Calculated properties

With CCSD(T)//ωB97X-D3(BJ), we obtain for the gas-phase dissociative electron attachment e⁻ + SiMe2(SiH3) → SiMe2⁻ + SiH3 (remark: not checked against measurements) a thermochemical threshold energy at 0 K of 1.79 eV.
With PBEsol on rescaled r2SCAN geometries (VASP), we obtain for substitutional Be solute on the Ga site at a coherent (111) twin boundary in cubic GaP (gallium phosphide) [F-43m] (twinned by rotation, not reflection, net charge -1) (remark: not checked against measurements; uncertain by about 0.005 eV from the potential step across the fault) a segregation energy (on the site nearest the fault plane, negative if bound, from the side of the polar fault on which the guest's energy is lower) of 0.035 eV and a segregation energy (on the lowest site near the fault, negative if bound, from the side of the polar fault on which the guest's energy is lower) of 0.001 eV.
Calculations on a Zn atom (bonded to 4 O at 1.90 to 2.07 Å) in low-density non-crystalline InGaZnO4 (mass density 5.24 g/cm³) (non-defective cell, melt-quench realization 4) with HSE06 on r2SCAN geometries (remark: such values missed their lab check; a learned potential made the glass) yield a quadrupole coupling C_Q of ⁶⁷Zn of 16.6 MHz.
With rev-vdW-DF2, we obtain for Rh(C2H5)F3 on the Al/Rh-terminated (110) surface of RhAl (remark: this method missed its lab check) a formation energy (against Rh(s), CH4(g), HF(g) and H2(g)) of -0.10 eV.
Calculations on the elementary step RuO(CH2CHCH2)* + * → RuO* + CH2CHCH2* on Ru(0001) with harmonic transition-state theory on r2SCAN+rVV10//rev-vdW-DF2 (remark: the same calculation in rev-vdW-DF2 missed its lab check on barriers) yield a log10 of the forward rate constant in s⁻¹ (200 °C) of 4.6, a log10 of the forward rate constant in s⁻¹ (300 °C) of 6.0, a log10 of the forward rate constant in s⁻¹ (400 °C) of 7.1 and a log10 of the backward rate constant in s⁻¹ (300 °C, per site at unit coverages) of 7.0.
With LAK on r2SCAN geometries, we obtain for an O atom (bonded to 3 In; to 3 In and 1 Ga without the defect; 2.80 Å from the defect) at an O vacancy (charge 0; the missing O was bonded to 1 In and 2 Ga; nearest metals Ga at 1.4 Å, In at 1.9 Å, Ga at 2.0 Å, In at 3.5 Å and In at 3.6 Å) in a-In–Ga–Zn–O with cation ratio In:Ga:Zn = 4:1:1 (remark: such values missed their lab check; a learned potential made the glass) a quadrupole coupling C_Q of ¹⁷O of 2.79 MHz.
Calculations on polar orthorhombic (Pca21) HfO2 with Ca on 3.12% of the cation sites and compensating vacancies on 1.56% of the O sites ((111) film at -3% biaxial strain, one quasi-random Hf31CaO63 cell, uniform polarization reversal through the tetragonal structure) with r2SCAN+rVV10 (remark: not checked against measurements; the tetragonal structure is no minimum here, so the path may pass by others) yield a switching barrier of 47.3 meV per formula unit, an energy of the reversed state relative to the start, with the dopants left in place of 27.7 meV per formula unit, a spontaneous polarization (half the charge switched along c) of 54.2 μC/cm² and a spontaneous polarization (normal to the film) of 32.7 μC/cm².
Calculations on the Σ83 (735)[11-2] symmetric tilt grain boundary in rock-salt TaC with RPBE (remark: not checked against measurements) yield a grain boundary energy of 2.252 J/m².
With RPBE, we obtain for H in an interstitial site of the Σ3 (112)[1-10] symmetrical tilt boundary in CsCl-structured RuAl (one solute per 0.87 nm² of boundary area) (remark: not checked against measurements) a segregation energy from an interstitial site in bulk RuAl (negative if bound) (most stable site) of -0.29 eV.
Calculations on two-step thermal ALD of Rh on Rh(211), with a [RhCl(CO)2]2 dose followed by a H2 dose (doses: 10 Pa for 2 s then 100 Pa for 10 s, with 5 s purges) with a mean-field microkinetic model on rev-vdW-DF2 (worse than guessing on published processes) (remark: this model missed its lab check; every site acts as a step edge in the model; the model has no sink for the precursor's carbon, so any that stays limits growth; no sign that the precursor is stable) yield a highest temperature of the ALD window (scanned from 50 to 400 °C) of 200 °C.
With r2SCAN+rVV10, we obtain for the reaction Al-O-H* + Hf(NMe2)4 → Al-O-Hf(NMe2)3* + HNMe2 (next cycle's ligand exchange; following O-H* + AlMe3 → O-AlMe2* + CH4 and then O-AlMe2* + H2O → O-AlMe(OH)* + CH4 and then O-AlMe(OH)* + H2O → O-Al(OH)2* + CH4; the grafted Al is bonded to one O and one OH of the surface) on α-cristobalite SiO2(101) with 4.9 Q3 silanols (single Si-OH) per nm² (slab model with a 1.63 nm² lateral cell) (remark: not checked against measurements; other bonds change too) a reaction energy (from the separated reactants to the separated products) of -0.70 eV, a reaction energy (from the separated reactants to the adsorbed products, before desorption) of -2.32 eV and a desorption energy of the gaseous product of 1.62 eV.
With CCSD(T)//PBE0-D3(BJ), we obtain for the gas-phase reaction TiCp2I2 → TiCp2I + I a bond dissociation enthalpy at 298 K of 197.4 kJ/mol.
With HISS, we obtain for an interstitial O2 molecule in amorphous In-Ga-Zn oxide (In:Ga:Zn = 1:2:1) (cavity-adjacent position occupied in the 0 charge state by spin-triplet O2, both O atoms uncoordinated by metal) (remark: a learned potential made the glass; not checked against measurements, and a related check on crystals missed; one site in one model) an effective correlation energy U of 0.46 eV.
With r²SCAN, we obtain for interstitial O in amorphous In-Ga-O with an In/Ga atomic ratio of 1/1 (charge 0, as a peroxide ion, with O bonded to Ga at 1.93 Å, Ga at 1.94 Å, and O bonded to Ga at 1.98 Å, In at 2.15 Å) (remark: a learned potential made the glass) a O-O bond length of 1.524 Å, a highest harmonic wavenumber of the defect's atoms, with the host held of 814 cm-1 and a mean Bader charge of that O of -0.72 e.
Calculations on an O atom (bonded to 1 In, 1 Ga and 1 Zn; 3.57 Å from the defect) at interstitial H (charge -1; as H on metal; nearest metals Zn at 1.7 Å, Zn at 2.1 Å, Ga at 2.5 Å, In at 3.2 Å and Zn at 3.4 Å) in a-In–Ga–Zn–O with cation ratio In:Ga:Zn = 1:3:2 with r²SCAN (remark: such values missed their lab check; a learned potential made the glass; usually not the lowest form at this charge) yield a quadrupole coupling C_Q of ¹⁷O of 5.05 MHz and a field-gradient asymmetry η of 0.35.
With ωB97X-D3(BJ), we obtain for gaseous MoCpF2⁻ (triplet, anion of: (cyclopentadienyl)difluoromolybdenum) a F-Mo-F angle of 89 degrees.